Substitutional tellurium on the carbon site in 3C-SiC (defect charge +1, spin moment 1 μB, phonon-electron scattering not included) was studied in r²SCAN + T-matrix and Boltzmann transport (remark: this method missed its lab check on dopants that give free carriers; the defect's scattering is probably a little low; leaves out scattering by the defect's spin or reorientation; may not be converged in the phonon mesh), where its threshold defect concentration (lowering the lattice thermal conductivity at 300 K by 10%) equals 1.7e+18 cm⁻³ and its threshold defect concentration (lowering the lattice thermal conductivity at 300 K by 50%) equals 4.4e+19 cm⁻³.
Within r²SCAN + T-matrix and Boltzmann transport, indium at a substitutional site in cubic diamond (C) (q = +1, 2S = 2, no scattering by free electrons or holes) (remark: this method missed its lab check on dopants that give free carriers; leaves out scattering by the defect's spin or reorientation; rough, as its spin state depends on the k-points) is found to have a threshold defect concentration (lowering the lattice thermal conductivity at 300 K by 10%) of 7.3e+17 cm⁻³ and a threshold defect concentration (lowering the lattice thermal conductivity at 300 K by 50%) of 1.1e+19 cm⁻³.